Computed values

tetragonal Co2Zn2N (P4/mmm) by HSE06 => density of states within about 0.4 eV of the Fermi energy 0.215 states/eV per atom, spin polarisation of the electronic states near the Fermi level -26.35 %, maximum spin magnetic moment on a single atom 1.181 μB
monoclinic NbNaOCl4 (C2) by HSE06+D3(BJ) => calculated minimum direct energy gap 3.697 eV
hexagonal Sn2Cu4Ti3 (P-62m) by r²SCAN (remark: doubtful) => electrical resistivity at 300 K 175.6 μΩ cm
SrFe2PAs (I4mm) by LDA => density of states within about 0.4 eV of the Fermi energy 0.680 states/eV per atom